Calculations on ordered CoSi0.25Ge0.75 (010) (Cm) (film thickness 7.3 Å) with DFT-r2SCAN (remark: doubtful: it includes the strain energy of another functional's geometry) yield a surface energy σ of 1.79 J/m2. Calculations on the (100) surface of LaNi2B2C (I4/mmm) (3.8 Å film) with DFT-PBEsol yield a surface energy σ of 1.96 J/m2. Calculations on orthorhombic NiGe (100) (film thickness 8.0 Å) with DFT-PBE (remark: doubtful: it includes the strain energy of another functional's geometry) yield a surface energy σ of 1.65 J/m2. Calculations on the (110) surface of chalcopyrite CdGeAs2 (I-42d) (16.8 Å film) with PET-OMat-S (machine-learned potential) yield a surface energy σ of 0.44 J/m2. Calculations on CoNiAl2 (100) (I4/mmm) (film thickness 4.1 Å) with PET-OMat-S (machine-learned potential) yield a surface energy σ of 1.82 J/m2. With revPBE, we obtain for the (100) surface of HfO2 (Pca21) (10.4 Å film) (remark: doubtful: it includes the strain energy of another functional's geometry) a surface energy σ of 1.32 J/m2. Calculations on HfTi2N2O (110) (I4mm) (film thickness 4.3 Å) with revPBE (remark: doubtful: it includes the strain energy of another functional's geometry) yield a surface energy σ of 0.92 J/m2. Calculations on B2 YRh (110) (film thickness 9.6 Å) with DFT-PBEsol yield a surface energy σ of 1.41 J/m2. Calculations on wurtzite AlP (10-10) (film thickness 13.4 Å) with DFT-PBE yield a surface energy σ of 0.79 J/m2. Calculations on YInN2 (001) (I41/amd) (film thickness 11.6 Å) with DFT (LDA) (remark: doubtful: it includes the strain energy of another functional's geometry) yield a surface energy σ of 1.27 J/m2. Calculations on the (110) surface of Nb2RhGa (Pmmm) (4.6 Å film) with MACE-MPA-0 (machine-learned potential) yield a surface energy σ of 1.67 J/m2. Calculations on ordered Sn0.5Si0.5O2 (010) (P21/c) (film thickness 6.8 Å) with PBEsol+D3 (remark: doubtful: it includes the strain energy of another functional's geometry) yield a surface energy σ of 1.53 J/m2. With MACE-MPA-0 (machine-learned potential), we obtain for RuNiGe2 (001) (P21) (film thickness 14.2 Å) a surface energy σ of 1.51 J/m2. With PET-OMat-S (machine-learned potential), we obtain for TiSiC2 (10-10) (P63mc) (film thickness 11.1 Å) a surface energy σ of 1.51 J/m2. With PET-MAD-S 1.6 (machine-learned potential), we obtain for GaSe (11-20) (P63/mmc) (film thickness 13.4 Å) a surface energy σ of 0.17 J/m2. Calculations on TiRhCoAl (110) (P4mm) (film thickness 4.2 Å) with DFT-r2SCAN (remark: doubtful: it includes the strain energy of another functional's geometry) yield a surface energy σ of 1.90 J/m2. Calculations on ordered Mg0.25Zn0.75O (100) (Imm2) (film thickness 8.6 Å) with SevenNet-0 (machine-learned potential) yield a surface energy σ of 1.02 J/m2. With PET-MAD-S 1.6 (machine-learned potential), we obtain for Cr3GeN (100) (P-421m) (film thickness 5.3 Å) a surface energy σ of 2.09 J/m2. With DFT-PBE, we obtain for TiW (010) (Cmmm) (film thickness 6.8 Å) a surface energy σ of 2.47 J/m2. With DFT-PBE, we obtain for the (0001) surface of TaGe2 (P6222) (11.2 Å film) (remark: doubtful: it includes the strain energy of another functional's geometry) a surface energy σ of 1.70 J/m2. With DFT-PBEsol, we obtain for Na2MgCl4 (100) (Pbam) (film thickness 6.9 Å) a surface energy σ of 0.33 J/m2. Calculations on PtNi3Al4 (110) (P4/mmm) (film thickness 10.2 Å) with DFT (LDA) (remark: doubtful: it includes the strain energy of another functional's geometry) yield a surface energy σ of 1.91 J/m2. Calculations on MoSiC2 (11-20) (P63mc) (film thickness 4.7 Å) with DFT-PBE yield a surface energy σ of 1.71 J/m2. Calculations on rock-salt ScN (001) (Fm-3m) (film thickness 15.8 Å) with DFT-PBE yield a surface energy σ of 1.18 J/m2.